Calculated properties

monoclinic (P21/c) ZrO2 with Al on 6.25% of the cation sites, Y on 6.25% of the cation sites and compensating vacancies on 3.12% of the O sites, stress-free, one quasi-random Zr28Al2Y2O62 cell
functional: r²SCAN+rVV10
remark: not checked against measurements
Hill-averaged bulk modulus: 166 GPa
shear modulus (Voigt–Reuss–Hill average): 82 GPa

polar orthorhombic (Pca21) HfO2 with Sn on 3.12% of the cation sites and uncompensated vacancies on 1.56% of the O sites, stress-free, one quasi-random Hf31SnO63 cell
functional: LDA
remark: not checked against measurements
Hill-averaged bulk modulus: 222 GPa
shear modulus (Voigt–Reuss–Hill average): 114 GPa

Lu-doped tetragonal (P42/nmc) Hf0.5Zr0.5O2 with Lu on 6.25% of cation sites and compensating vacancies on 1.56% of O sites, zero external stress, random alloy modelled by one Hf15Zr15Lu2O63 SQS
functional: r²SCAN+rVV10
remark: not checked against measurements
Hill-averaged bulk modulus: 200 GPa
shear modulus (Voigt–Reuss–Hill average): 73 GPa

monoclinic (P21/c) ZrO2 with Ga on 6.25% of the cation sites and Nb on 6.25% of the cation sites, stress-free, one quasi-random Zr28Ga2Nb2O64 cell
functional: r²SCAN+rVV10
remark: not checked against measurements
Hill-averaged bulk modulus: 177 GPa
shear modulus (Voigt–Reuss–Hill average): 83 GPa